DFT results

Ca3Cd2P4 (C2/m) / DFT-r2SCAN / lowest Γ-point phonon frequency excluding acoustic modes (imaginary reported as negative): 75.65 cm⁻¹
Mn2GeS4 (I-42m) / SevenNet-l3i5 (machine-learned potential) (remark: doubtful: it relaxed to a cell whose proportions differ from the given one's by over 8%) / lowest Γ-point phonon frequency excluding acoustic modes (imaginary reported as negative): 89.11 cm⁻¹
Rb4PI (R-3m) / PET-OMat-S (machine-learned potential) / lowest Γ-point phonon frequency excluding acoustic modes (imaginary reported as negative): 37.82 cm⁻¹
In4Al3NP6 (R3m), with the lattice vectors of Ga4Al3NP6 / SevenNet-0 (machine-learned potential) / lowest Γ-point phonon frequency excluding acoustic modes (imaginary reported as negative): 13.41 cm⁻¹
BaPb2V6O18 (C2), applied [001]–[010] shear of +3% / PET-OMAD-S+D3(BJ) (machine-learned potential) / lowest Γ-point phonon frequency excluding acoustic modes (imaginary reported as negative): 39.05 cm⁻¹
Ca3BrCl5 (Amm2) / PET-OMat-S (machine-learned potential) / lowest Γ-point phonon frequency excluding acoustic modes (imaginary reported as negative): 54.47 cm⁻¹
4H-SnS2 (P6_3mc) / PET-OMAD-S+D3(BJ) (machine-learned potential) (remark: doubtful: it relaxed to a cell whose proportions differ from the given one's by over 8%) / lowest Γ-point phonon frequency excluding acoustic modes (imaginary reported as negative): 36.62 cm⁻¹
HfNbO4 (I-4m2) / vdW-DF3-opt2 / lowest Γ-point phonon frequency excluding acoustic modes (imaginary reported as negative): 126.9 cm⁻¹